When a boron-for-carbon substitution (site 4 of 6) in Sn3Si5C6Ge2 (P1) (1 out of 12) is calculated with GGA-PBEsol, the unit-cell parameter a is 3.346 angstrom, the lattice parameter b is 6.085 angstrom, the c is 11.96 angstrom, the mean dopant–neighbour distance over the 4 closest atoms is 2.106 angstrom and the volume change per atom is 0.677 %.